[HSE06+SOC] BiGaO₆Sr₂ (I4/m), free carriers (electrons): absolute Seebeck coefficient S(T = 300 K) at doping level N = 1e+18 cm⁻³ = -342 μV/K, absolute Seebeck coefficient S(T = 300 K) at doping level N = 1e+19 cm⁻³ = -158 μV/K, absolute Seebeck coefficient S(T = 300 K) at doping level N = 1e+20 cm⁻³ = -44 μV/K
[r²SCAN+SOC] wurtzite indium monoarsenide (P6₃mc), mobile holes (h⁺) (remark: The undoped crystal's own electrons and holes change the coefficient by 10 μV/K or more up to 10¹⁸ per cm³ at 300 K, up to 10¹⁹ at 600 K and up to 10¹⁹ at 900 K, and the second set's often at heavier doping and lower temperature too. Those values, of which some even have their sign reversed, hang on the gap, and on giving electrons and holes the same relaxation time. r2SCAN usually makes a gap too narrow. HSE06 gives these bands a gap of 0.36 eV): absolute Seebeck coefficient S(T = 600 K) at doping level N = 1e+18 cm⁻³ = -85 μV/K, absolute Seebeck coefficient S(T = 600 K) at doping level N = 1e+19 cm⁻³ = 244 μV/K, absolute Seebeck coefficient S(T = 600 K) at doping level N = 1e+20 cm⁻³ = 173 μV/K, absolute Seebeck coefficient S(T = 600 K) at doping level N = 1e+21 cm⁻³ = 73 μV/K
[r²SCAN+U+rVV10 and HSE06] H₂O₅V₂ (C2/m): electronic dielectric constant = 4.96, lattice contribution to the permittivity ε_latt = 31.1, refraction index = 2.23, optical anisotropy Δn = 0.624, normal-incidence reflectance below the band gap = 0.145, clamped-ion polarisability = 11.6 Å³ per formula unit
[r2SCAN meta-GGA] NiGe (nickel monogermanide) (C2/m), Ge 3d core-level photoemission, reference: germanium, in space group 227: EB referred to the Fermi level = 29.20 eV, core-level shift = -0.16 eV, initial-state term of the binding energy shift ΔEB = 0.23 eV, relaxation contribution to the binding energy shift = -0.40 eV